orthorhombic Hf₂TaVGe₂ (space group #71)
functional: DFT-r2SCAN
bare intraband plasma frequency ħω_p: 4.09 eV
lowest principal unscreened plasma frequency: 3.43 eV
lowest bulk plasmon energy: 19.44 eV
opaque-surface solar absorptance α_sol: 44 %
T_lum (film thickness 10 nm): 22 %
hyperbolic window width: 0.00 eV